DFT results

With r²SCAN on HSE06 geometries, we obtain for the Ti$_{\mathrm{Hf}}$–F$_{\mathrm{O}}$ center in monoclinic hafnium dioxide (space group P2$_1$/c) (charge -1, spin 1, on the O site with 3 Hf at a mean 2.08 Å, about C1 symmetry, nucleus: O with 3 Hf at 2.09 to 2.21 Å and 1 Ti at 2.24 Å, 2.24 Å from the atom with the most spin) (remark: in a test radical the isotropic part was over 25% off the all-electron value) an isotropic ¹⁷O hyperfine coupling a of -0.68 MHz and an axial ¹⁷O hyperfine coupling b (A∥ = a + 2b) of -1.36 MHz.
With DD-PBE0 on HSE06 geometries, we obtain for the point defect In$_{\mathrm{Zr}}$ in baddeleyite (zirconium oxide) (charge 0, spin 1/2, about C1 symmetry, nucleus: O with 2 Zr at 2.09 to 2.13 Å and 1 O at 2.33 Å, with the most spin) (remark: a lower, rearranged state exists) an isotropic ¹⁷O hyperfine coupling a of -42.4 MHz, an axial ¹⁷O hyperfine coupling b (A∥ = a + 2b) of -98.0 MHz, a quadrupole coupling eQVzz/h of ¹⁷O of -11.7 MHz and a net spin on the atom (in its Voronoi cell) of 0.634 electrons.